## [VO(O₂)₂(H₂O)]⁻(aq), roughly pentagonal pyramidal, singlet, ligand bound by 4 O; ligand, in any protonation state: peroxide
ωB97M-V/SMD//B3LYP-D4 with no outer waters results
q_IAO(V): 1.36 e
mean IAO partial charge per coordinated O₂: -0.96 e
total IAO partial charge of the H₂O ligand: 0.18 e
IAO atomic charge of the oxido ligand: -0.62 e
most positive IAO partial charge among the hydrogen atoms: 0.441 e

## aqueous [VO(H2O)5]²⁺, octahedral, doublet
ωB97M-V/SMD//B3LYP-D4 with no outer waters results
q_IAO(V): 1.46 e
mean net charge per inner-sphere water molecule in the intrinsic atomic orbital basis: 0.19 e
IAO atomic charge of the oxido ligand: -0.43 e
most positive IAO partial charge among the hydrogen atoms: 0.454 e
net spin population (α − β) on V: 1.16